- bare W(110) substrate, ordered monolayer of the thiol C10H5F17S (R-SH → RS* + ½ H2, R = 1H,1H,2H,2H-perfluorodecyl), molecular coverage 2.36 nm⁻², 1 per periodic cell: rev-vdW-DF2 number of gauche bonds in the tails 0 per cell, mean number of bonds to the surface 3 per molecule, mean bond length from the molecule's S to the surface's W 2.47 Å
- bare α-Al$_2$O$_3$(0001) slab, ordered monolayer of the phosphonic acid C12H27O3P (R-PO(OH)2 → RPO3H* + H*, R = dodecyl, H* on a surface anion), molecular coverage 5.11 nm⁻², 1 per periodic cell: rev-vdW-DF2 (remark: protons moved, so the layer isn't quite the equation's product; includes a rearrangement of the surface) number of gauche bonds in the tails 0 per cell, mean number of bonds to the surface 3 per molecule, mean bond length from the molecule's O to the surface's Al 1.84 Å
- bare Cu(111) substrate, ordered monolayer of the alkyne C20H38 (R-C≡CH → RCC* + ½ H2, R = octadecyl), molecular coverage 4.55 nm⁻², 1 per periodic cell: rev-vdW-DF2 number of gauche bonds in the tails 0 per cell, mean number of bonds to the surface 3 per molecule, mean bond length from the molecule's C to the surface's Cu 2.05 Å
- bare Mo(110) substrate, ordered monolayer of the amine C18H39N (R-NH2 → RNH2*, R = octadecyl), molecular coverage 4.77 nm⁻², 1 per periodic cell: rev-vdW-DF2 number of gauche bonds in the tails 0 per cell, mean number of bonds to the surface 1 per molecule, bond length from the molecule's N to the surface's Mo 2.33 Å
- bare monoclinic HfO$_2$($\bar{1}$11) substrate, ordered monolayer of the thiol C11H24OS (R-SH → RS* + H*, R = 11-hydroxyundecyl, H* on a surface anion), molecular coverage 2.29 nm⁻², 1 per periodic cell: rev-vdW-DF2 number of gauche bonds in the tails 0 per cell, mean number of bonds to the surface 2 per molecule, mean bond length from the molecule's S to the surface's Hf 2.73 Å
- bare (111)-oriented Cu$_2$O surface, ordered monolayer of the sulfonic acid C10H5F17O3S (R-SO3H → RSO3* + H*, R = 1H,1H,2H,2H-perfluorodecyl, H* on a surface anion), molecular coverage 1.61 nm⁻², 1 per periodic cell: rev-vdW-DF2 (remark: a non-stoichiometric surface may be more stable; includes a rearrangement of the surface) number of gauche bonds in the tails 0 per cell, mean number of bonds to the surface 1 per molecule, bond length from the molecule's O to the surface's Cu 1.86 Å
- bare monoclinic WO$_3$(001) substrate, ordered monolayer of the amine C4H11N (R-NH2 → RNH2*, R = butyl), molecular coverage 3.69 nm⁻², 2 per periodic cell: rev-vdW-DF2 number of gauche bonds in the tails 0 per cell, mean number of bonds to the surface 1 per molecule, mean bond length from the molecule's N to the surface's W 2.34 Å
- TiO$_2$(101) (anatase, clean surface), ordered monolayer of the carboxylic acid C11H5F17O2 (R-COOH → RCOO* + H*, R = 1H,1H,2H,2H-perfluorodecyl, H* on a surface anion), molecular coverage 2.58 nm⁻², 1 per periodic cell: rev-vdW-DF2 number of gauche bonds in the tails 0 per cell, mean number of bonds to the surface 2 per molecule, mean bond length from the molecule's O to the surface's Ti 2.08 Å
- bare Ru(0001), ordered monolayer of the carboxylic acid C9H18O2 (R-COOH → RCOO* + ½ H2, R = octyl), 4.54 molecules per nm², 2 per cell: rev-vdW-DF2 number of gauche bonds in the tails 0 per cell, mean number of bonds to the surface 2 per molecule, mean bond length from the molecule's O to the surface's Ru 2.09 Å
- bare wurtzite ZnO(10-10), ordered monolayer of the phosphonic acid C18H39O3P (R-PO(OH)2 → RPO3H* + H*, R = octadecyl, H* on a surface anion), 2.98 molecules per nm², 1 per cell: rev-vdW-DF2 number of gauche bonds in the tails 0 per cell, mean number of bonds to the surface 2 per molecule, mean bond length from the molecule's O to the surface's Zn 1.94 Å
- bare Rh(111) substrate, ordered monolayer of the phosphonic acid C12H27O3P (R-PO(OH)2 → RPO3H* + ½ H2, R = dodecyl), molecular coverage 3.22 nm⁻², 1 per periodic cell: rev-vdW-DF2 number of gauche bonds in the tails 0 per cell, mean number of bonds to the surface 2 per molecule, mean bond length from the molecule's O to the surface's Rh 2.12 Å
- bare Au(111) substrate, ordered monolayer of the thiol C18H38S (R-SH → RS* + ½ H2, R = octadecyl), molecular coverage 3.92 nm⁻², 2 per periodic cell: rev-vdW-DF2 (remark: without the metal adatoms that real thiolates bind; without the herringbone reconstruction) number of gauche bonds in the tails 0 per cell, mean number of bonds to the surface 2 per molecule, mean bond length from the molecule's S to the surface's Au 2.47 Å
- bare Ag(111), ordered monolayer of the thiol C8H18S (R-SH → RS* + ½ H2, R = octyl), 5.56 molecules per nm², 2 per cell: rev-vdW-DF2 (remark: without the metal adatoms that real thiolates bind) number of gauche bonds in the tails 0 per cell, mean number of bonds to the surface 2.5 per molecule, mean bond length from the molecule's S to the surface's Ag 2.55 Å